Simulation summary

Task: estimate the r2SCAN meta-GGA result for rhombohedral BiSbSe$_3$ (R3m) (remark: doubtful: it includes the strain energy of another functional's geometry).
Answer: ΔE$_f$ -0.33 eV/atom

Q: What does PBE+U give for monoclinic Cr$_2$Li$_2$O$_{19}$Ti$_7$ (C2/m)?
A: The ΔE$_f$ is -3.07 eV/atom.

Task: estimate the r2SCAN meta-GGA result for orthorhombic ordered GaAs$_{0.25}$Sb$_{0.75}$ (Fmm2).
Answer: ΔE$_f$ -0.27 eV/atom

Q: What does GGA-PBEsol give for tetragonal HgSeSnTe (P4/mmm)?
A: The ΔE$_f$ is -0.24 eV/atom.

Q: What does MACE-MPA-0 (machine-learned potential) give for tetragonal AgO (P4$_2$/mmc)?
A: The ΔE$_f$ is -0.23 eV/atom.
When AgO (P21/c) is measured, the formation enthalpy is -3 kcal/mol (298 K).

Q: What does optB86b-vdW give for rhombohedral HfO$_6$SnZn$_2$ (R3) (remark: doubtful: it includes the strain energy of another functional's geometry)?
A: The ΔE$_f$ is -2.29 eV/atom.

Q: What does vdW-DF-C09 give for tetragonal Al$_2$CoIr (P4/mmm) (remark: doubtful: it includes the strain energy of another functional's geometry)?
A: The ΔE$_f$ is -0.75 eV/atom.

Q: What does SevenNet-0 (machine-learned potential) give for trigonal S$_9$SeSn$_4$Ta (P3m1) (remark: doubtful: it includes the strain energy of another functional's geometry)?
A: The ΔE$_f$ is -0.45 eV/atom.

Q: What does SevenNet-l3i5 (machine-learned potential) give for La2ScLuO6 (P3m1)?
A: The ΔE$_f$ is -3.40 eV/atom.

Q: What does optB88-vdW give for hexagonal Te$_4$TiW (P$\bar{6}$m2)?
A: The ΔE$_f$ is -0.36 eV/atom.

Task: estimate the GGA-PBEsol result for Rb4HfPtBr12 (P-3m1).
Answer: ΔE$_f$ -1.45 eV/atom

Q: What does optB88-vdW give for tetragonal ordered Sn$_{0.5}$Si$_{0.5}$O$_2$ (I$\bar{4}$)?
A: The ΔE$_f$ is -2.01 eV/atom.

Task: estimate the GGA-PBEsol result for monoclinic LiS$_2$Sb (C2/c).
Answer: ΔE$_f$ -0.73 eV/atom

Task: estimate the optB88-vdW result for HfSi2C3 (P3m1) (remark: doubtful: it includes the strain energy of another functional's geometry).
Answer: ΔE$_f$ 0.50 eV/atom

Q: What does r2SCAN meta-GGA give for W2NbCN2 (Cm) (Cm order with 56% unlike pairs)?
A: The ΔE$_f$ is -0.50 eV/atom.

Q: What does GGA-PBEsol give for rhombohedral AuI$_4$Na$_3$ (R$\bar{3}$m) (remark: doubtful: it includes the strain energy of another functional's geometry)?
A: The ΔE$_f$ is -1.00 eV/atom.